First-principles data

## zeta′-Ag2Ga
DFT-r2SCAN results
density ρ: 9.41 g/cm^3
formation energy ΔE_cp relative to the most competing phases: 0 meV per atom
energy of cohesion: 2.87 eV/atom
total density of states (TDOS) at E_F: 0.31 per eV per atom

## monoclinic vanadium tetrafluoride (VF4) (P21/c)
DFT-r2SCAN results
density ρ: 3.30 g/cm^3
energy of cohesion: 4.74 eV/atom
lab value: density 3.15 g/cm³ (293 K, pyknometry), cohesive energy 4.63 eV per atom (heats of formation)

## Ba6CeO8 (Fm-3m)
DFT-r2SCAN results
density ρ: 5.58 g/cm^3
formation energy ΔE_cp relative to the most competing phases: 21 meV per atom
energy of cohesion: 5.56 eV/atom

## orthorhombic Co3Pt2Ga8 (Cmmm)
DFT-r2SCAN results
density ρ: 9.65 g/cm^3
formation energy ΔE_cp relative to the most competing phases: 44 meV per atom
energy of cohesion: 4.06 eV/atom
total density of states (TDOS) at E_F: 0.29 per eV per atom

## tetragonal Sc8SnSb5 (I-4)
r2SCAN+rVV10 results
density ρ: 5.51 g/cm^3
formation energy ΔE_cp relative to the most competing phases: 19 meV per atom
energy of cohesion: 4.65 eV/atom
total density of states (TDOS) at E_F: 0.46 per eV per atom

## orthorhombic ordered In0.5Ga0.5N (Pmc21)
DFT-r2SCAN results
density ρ: 6.61 g/cm^3
formation energy ΔE_cp relative to the most competing phases: 33 meV per atom
energy of cohesion: 4.05 eV/atom

## hexagonal Y3SnN2 (P63/mmc)
DFT-r2SCAN results
density ρ: 6.13 g/cm^3
formation energy ΔE_cp relative to the most competing phases: 51 meV per atom
energy of cohesion: 5.74 eV/atom
total density of states (TDOS) at E_F: 0.20 per eV per atom

## orthorhombic calcium sulfate (CaSO4) (Cmcm)
DFT-r2SCAN results
density ρ: 2.73 g/cm^3
formation energy ΔE_cp relative to the most competing phases: 40 meV per atom
energy of cohesion: 5.09 eV/atom
lab value: density 2.9 g/cm³ (anhydrite, given as specific gravity), cohesive energy 2887.8 kJ/mol (298.15 K, enthalpy of atomisation at 298 K)

## monoclinic La2Ti2SiO9 (P21/c)
DFT-r2SCAN results
density ρ: 4.94 g/cm^3
formation energy ΔE_cp relative to the most competing phases: 29 meV per atom
energy of cohesion: 6.88 eV/atom

## half-Heusler NiZnSb
DFT-r2SCAN results
density ρ: 8.03 g/cm^3
formation energy ΔE_cp relative to the most competing phases: -28 meV per atom
energy of cohesion: 3.13 eV/atom
total density of states (TDOS) at E_F: 0.36 per eV per atom

## Sr2CaP4 (Fdd2)
DFT-r2SCAN results
density ρ: 3.22 g/cm^3
formation energy ΔE_cp relative to the most competing phases: 15 meV per atom
energy of cohesion: 3.89 eV/atom

## rhombohedral Y2InSe (R-3m)
r2SCAN+rVV10 results
density ρ: 5.86 g/cm^3
energy of cohesion: 4.82 eV/atom
total density of states (TDOS) at E_F: 0.423 per eV per atom

## cubic potassium hexafluoromanganate(IV)
r2SCAN+U results
density ρ: 3.06 g/cm^3
formation energy ΔE_cp relative to the most competing phases: 5 meV per atom
lab value: density 2.891 g/cm³ (cubic, K2PtCl6 type, X-ray diffraction)

## cubic PdAsS (P213)
DFT-r2SCAN results
density ρ: 6.58 g/cm^3
formation energy ΔE_cp relative to the most competing phases: -52 meV per atom
energy of cohesion: 3.71 eV/atom
total density of states (TDOS) at E_F: 0.48 per eV per atom

## tetragonal CaMg2Ga4 (I4/mmm)
DFT-r2SCAN results
density ρ: 4.37 g/cm^3
formation energy ΔE_cp relative to the most competing phases: 101 meV per atom
energy of cohesion: 2.67 eV/atom
total density of states (TDOS) at E_F: 0.46 per eV per atom

## triclinic Gd3CuO6 (P-1)
DFT-r2SCAN results
density ρ: 7.85 g/cm^3
formation energy ΔE_cp relative to the most competing phases: 14 meV per atom
energy of cohesion: 6.27 eV/atom

## chalcopyrite magnesium silicon arsenide
DFT-r2SCAN results
density ρ: 3.59 g/cm^3
formation energy ΔE_cp relative to the most competing phases: -21 meV per atom
energy of cohesion: 3.45 eV/atom

## tetragonal LaAu2Si2 (I4/mmm)
DFT-r2SCAN results
density ρ: 9.99 g/cm^3
formation energy ΔE_cp relative to the most competing phases: -34 meV per atom
energy of cohesion: 4.70 eV/atom
total density of states (TDOS) at E_F: 0.26 per eV per atom

## orthorhombic Ac3Cd2In3 (Cmcm)
DFT-r2SCAN results
density ρ: 8.24 g/cm^3
formation energy ΔE_cp relative to the most competing phases: 9 meV per atom
energy of cohesion: 3.05 eV/atom
total density of states (TDOS) at E_F: 0.41 per eV per atom

## CrNbO4 (I41md)
DFT-r2SCAN results
density ρ: 5.33 g/cm^3
formation energy ΔE_cp relative to the most competing phases: 9 meV per atom
energy of cohesion: 6.25 eV/atom

## orthorhombic CaIrZn3 (Cmcm)
DFT-r2SCAN results
density ρ: 8.18 g/cm^3
formation energy ΔE_cp relative to the most competing phases: 29 meV per atom
energy of cohesion: 3.09 eV/atom
total density of states (TDOS) at E_F: 0.46 per eV per atom

## triclinic Na4Ni5O10 (P-1)
r2SCAN+U results
density ρ: 4.70 g/cm^3
formation energy ΔE_cp relative to the most competing phases: 0 meV per atom

## half-Heusler MgCuBi (F-43m)
DFT-r2SCAN results
density ρ: 7.66 g/cm^3
energy of cohesion: 2.78 eV/atom
total density of states (TDOS) at E_F: 0.15 per eV per atom

## tetragonal Cu4Hg8Ga3NbS16 (I-4)
DFT-r2SCAN results
density ρ: 6.24 g/cm^3
formation energy ΔE_cp relative to the most competing phases: 73 meV per atom
energy of cohesion: 2.99 eV/atom